Simulation summary

Compound; Case; Theory; Remark; Result
the reaction CH3CH(CH3)OH* → CH3CH(CH3)O* + H* on Ru(0001) precovered with 1.3 dmbd per nm²; 1.59 nm² cell, dmbd: 2,3-dimethylbutadiene; RPBE//rev-vdW-DF2; any barrier to entering the layer is left out; E_TS − E(gas-phase reactant) 0.82 eV
the reaction MoCp2Cl2* → Mo(cyclo[CCHCHCHCH])CpCl2* + H* on Mo(110) precovered with 6.8 Cl per nm²; 1.75 nm² cell; r²SCAN+rVV10//rev-vdW-DF2; "the same calculation in rev-vdW-DF2 missed its lab check on clean surfaces' barriers; any barrier to entering the layer is left out"; E_TS − E(gas-phase reactant) -0.98 eV
the reaction SiH3F* → SiH2F* + H* on Co/Si-terminated CoSi2(110); -; rev-vdW-DF2; "this method missed its lab check; it probably has a faster way to split; a reactant or product has no intact minimum"; E_TS − E(gas-phase reactant) 0.12 eV
the reaction SiH2I2* → SiH2I* + I* on Ni-terminated δ-Ni2Si(100) (axes b < a < c) precovered with 22.9 Ni per nm²; 1.05 nm² cell; rev-vdW-DF2; "this method missed its lab check on clean surfaces' barriers; the saddle is mainly another motion than the bond's breaking; further bonds break past the saddle"; E_TS − E(gas-phase reactant) -1.55 eV
the reaction O2* → 2 O* on Rh(211) precovered with 1.7 (EtCp) per nm²; 1.78 nm² cell; rev-vdW-DF2; "this method missed its lab check on clean surfaces' barriers; any barrier to entering the layer is left out"; E_TS − E(gas-phase reactant) -2.18 eV
reaction Ir(EtCp)(chd)* → Ir(cyclo[CH2CHCHCHCHCH])(EtCp)* + H* on Ir(211) precovered with 7.7 CO per nm²; 1.82 nm² cell, chd: 1,3-cyclohexadiene; r²SCAN+rVV10//rev-vdW-DF2; the same calculation in rev-vdW-DF2 missed its lab check on clean surfaces' barriers; E_TS − E(gas-phase reactant) -2.74 eV
Pt(CH2CHCH2)2* → Pt(CH2CHCH2)(CH2CHCH)* + H* on Si-terminated PtSi(011) (b < a < c) with 17.7 Pt nm⁻² preadsorbed; supercell area of 1.58 nm²; optB88-vdW//rev-vdW-DF2; "the same calculation in rev-vdW-DF2 missed its lab check on clean surfaces' barriers; DFT didn't follow the whole path"; E_TS − E(gas-phase reactant) -1.95 eV
scission of the bond between Al and CH3CH(CH2)CH3 in Al(CH3CH(CH2)CH3)2(acac)* giving Al(CH3CH(CH2)CH3)(acac)* + CH3CH(CH2)CH3* on the Al/Ru-terminated RuAl(110) slab; acac: acetylacetonate; RPBE//rev-vdW-DF2; -; E_TS − E(gas-phase reactant) 1.17 eV
the reaction SiHCl3* → SiHCl2* + Cl* on Co/Si-terminated CoSi(100) precovered with 8.5 Cl per nm²; 1.17 nm² cell; RPBE//rev-vdW-DF2; "the saddle has no imaginary mode on a rigid slab; the layer rearranges into a higher form than its reference, and a lower one may exist; any barrier to entering the layer is left out"; E_TS − E(gas-phase reactant) 4.58 eV
reaction SiHCl3* → SiHCl2* + Cl* on Si-terminated MnP-type RhSi(011) (axes b < a < c) precovered with 3.8 PF3 per nm²; supercell area of 1.58 nm²; RPBE//rev-vdW-DF2; -; E_TS − E(gas-phase reactant) 2.49 eV
the reaction HCl* → Cl* + H* on Al-terminated γ-TiAl(110) precovered with 11.0 Cl per nm²; 1.37 nm² cell; r²SCAN+rVV10//rev-vdW-DF2; "the same calculation in rev-vdW-DF2 missed its lab check on clean surfaces' barriers; the layer has a lower arrangement that the search missed; the surface itself rearranges; counts from the reactant's rearranged layer; the top may be too high, as its layer is in a higher form than the reactant's; may include a further rebuilding of the surface; the layer is metastable; the slab's lower magnetic state isn't used"; "E_TS − E(gas-phase reactant) 2.05 eV; transition-state destabilisation relative to the clean surface, both energies referenced to the gas (positive = less stable) 2.22 eV"
Ni(PF3)4* → Ni(PF3)3* + PF3* over NiSi(111) terminated by Ni and Si, CH3 precoverage 3.9 nm⁻²; supercell area of 1.54 nm²; RPBE//rev-vdW-DF2; the barrier may be too high, as the path starts above the reactants' lowest state; E_TS − E(gas-phase reactant) 2.80 eV